Simulation summary

According to r²SCAN, orthorhombic Ti6Ge5 [Ibam, no. 72] (T/K = 600) (remark: metallic, and in good metals electrons carry most of the heat; by r2SCAN, their part is 4.2 W/(m K) at 300 K; the lattice part leaves out scattering by electrons, so may be too high) has a lattice thermal conductivity within one 100 nm grain (a) of 2.7 W/(m K), a lattice thermal conductivity within one 100 nm grain (b) of 2.1 W/(m K) and a lattice thermal conductivity within one 100 nm grain (c) of 2.7 W/(m K).
According to r²SCAN, scheelite europium(III) vanadate (T/K = 600) has a lattice thermal conductivity within one 100 nm grain (a) of 2.9 W/(m K), a lattice thermal conductivity within one 100 nm grain (b) of 2.9 W/(m K) and a lattice thermal conductivity within one 100 nm grain (c) of 2.4 W/(m K).
According to r²SCAN+rVV10, monoclinic AlCdCuTe3 [Cm, no. 8] (T/K = 300) has a lattice thermal conductivity within one 100 nm grain (a) of 2.1 W/(m K), a lattice thermal conductivity within one 100 nm grain (b) of 3.5 W/(m K) and a lattice thermal conductivity within one 100 nm grain (c) of 2.1 W/(m K).
At the r²SCAN level, tetragonal Al2NiS4 [P4122, no. 91] (T/K = 300) shows a lattice thermal conductivity within one 100 nm grain (a) of 5.3 W/(m K), a lattice thermal conductivity within one 100 nm grain (b) of 5.3 W/(m K) and a lattice thermal conductivity within one 100 nm grain (c) of 5.6 W/(m K).
According to r²SCAN+rVV10, monoclinic PtSe4 [P21/c, no. 14] (T/K = 600) (remark: metallic, and in good metals electrons carry most of the heat; the lattice part leaves out scattering by electrons, so may be too high) has a lattice thermal conductivity within one 100 nm grain (a) of 0.44 W/(m K), a lattice thermal conductivity within one 100 nm grain (b) of 3.0 W/(m K) and a lattice thermal conductivity within one 100 nm grain (c) of 2.3 W/(m K).
According to r²SCAN+rVV10, triclinic In2ZnTe2S2 [P1, no. 1] (T/K = 300) has a lattice thermal conductivity within one 100 nm grain (a) of 2.1 W/(m K), a lattice thermal conductivity within one 100 nm grain (b) of 2.7 W/(m K) and a lattice thermal conductivity within one 100 nm grain (c) of 3.1 W/(m K).
According to r²SCAN, orthorhombic YRaLiS3 [Cmcm, no. 63] (T/K = 300) has a lattice thermal conductivity within one 100 nm grain (a) of 2.8 W/(m K), a lattice thermal conductivity within one 100 nm grain (b) of 0.96 W/(m K) and a lattice thermal conductivity within one 100 nm grain (c) of 2.2 W/(m K).
According to r²SCAN, hexagonal Sr5O14P3 [P63/m, no. 176] (T/K = 300) (remark: metallic, and in good metals electrons carry most of the heat; the lattice part leaves out scattering by electrons, so may be too high) has a lattice thermal conductivity within one 100 nm grain (a) of 1.1 W/(m K), a lattice thermal conductivity within one 100 nm grain (b) of 1.1 W/(m K) and a lattice thermal conductivity within one 100 nm grain (c) of 1.9 W/(m K).
According to r²SCAN, Sr2TeF2 [I4/mmm] (at 600 K) has a lattice thermal conductivity within one 100 nm grain (a) of 1.8 W/(m K), a lattice thermal conductivity within one 100 nm grain (b) of 1.8 W/(m K) and a lattice thermal conductivity within one 100 nm grain (c) of 1.1 W/(m K).
According to r²SCAN, monoclinic Pd2Ni2TiHf2As4 [Pm, no. 6] (T/K = 300) (remark: metallic, and in good metals electrons carry most of the heat; the lattice part leaves out scattering by electrons, so may be too high) has a lattice thermal conductivity within one 100 nm grain (a) of 2.1 W/(m K), a lattice thermal conductivity within one 100 nm grain (b) of 3.1 W/(m K) and a lattice thermal conductivity within one 100 nm grain (c) of 2.6 W/(m K).
According to r²SCAN, tetragonal InPS4 [I-4, no. 82] (T/K = 600) has a lattice thermal conductivity within one 100 nm grain (a) of 1.2 W/(m K), a lattice thermal conductivity within one 100 nm grain (b) of 1.2 W/(m K) and a lattice thermal conductivity within one 100 nm grain (c) of 1.5 W/(m K).
According to r²SCAN+rVV10, rhombohedral Al2MgSe2S2 [R-3m, no. 166] (T/K = 300) has a lattice thermal conductivity within one 100 nm grain (a) of 12 W/(m K), a lattice thermal conductivity within one 100 nm grain (b) of 12 W/(m K) and a lattice thermal conductivity within one 100 nm grain (c) of 0.93 W/(m K).
At the r²SCAN level, orthorhombic CdSeO3 (cadmium selenite) [Pnma, no. 62] (T/K = 300) shows a lattice thermal conductivity within one 100 nm grain (a) of 2.3 W/(m K), a lattice thermal conductivity within one 100 nm grain (b) of 3.1 W/(m K) and a lattice thermal conductivity within one 100 nm grain (c) of 3.4 W/(m K).
According to r²SCAN, BaBiAsO6 [P312] (at 600 K) has a lattice thermal conductivity within one 100 nm grain (a) of 2.3 W/(m K), a lattice thermal conductivity within one 100 nm grain (b) of 2.3 W/(m K) and a lattice thermal conductivity within one 100 nm grain (c) of 1.4 W/(m K).
According to r²SCAN+U, tetragonal CoBa2Si2O7 [P-421m, no. 113] (T/K = 600) has a lattice thermal conductivity within one 100 nm grain (a) of 1.4 W/(m K), a lattice thermal conductivity within one 100 nm grain (b) of 1.4 W/(m K) and a lattice thermal conductivity within one 100 nm grain (c) of 1.1 W/(m K).
According to r²SCAN+U, rhombohedral Nb3TiO6 [R-3, no. 148] (T/K = 600) has a lattice thermal conductivity within one 100 nm grain (a) of 3.5 W/(m K), a lattice thermal conductivity within one 100 nm grain (b) of 3.5 W/(m K) and a lattice thermal conductivity within one 100 nm grain (c) of 4.1 W/(m K).